DFT results

ZnCr2O4 [P1] / r2SCAN+U / minimum chromium–oxygen bond distance d_min 1.89 angstrom / minimum zinc–oxygen bond distance d_min 1.93 angstrom
La₃SeS₂ [Immm] / r2SCAN+rVV10 / bare Drude plasma energy 5.38 eV / minimum unscreened plasma energy over polarizations 4.99 eV / lowest-energy plasmon 11.70 eV / −Re(ε)/Im(ε) at a wavelength of 633 nm 1.3 / solar absorptivity of the opaque material 39 % / daylight transmittance of a 10 nm film 76 %
CuFe₂Rh₃S₈ [R3m] / r²SCAN / density of states effective mass for electrons 3.8 m0 / conduction band effective density of states Nc at 300 K 1.8e+20 cm⁻³ / gap to the next-higher conduction band in the same spin channel 0.00 eV / energy separation to the opposite-spin conduction band minimum 0.05 eV / effective mass of holes 2.4 m0 / mh* (DOS) 4.6 m0
K₄AgU₃S₈ [R-3m] / r2SCAN+rVV10 / m(U) 2.15 Bohr magnetons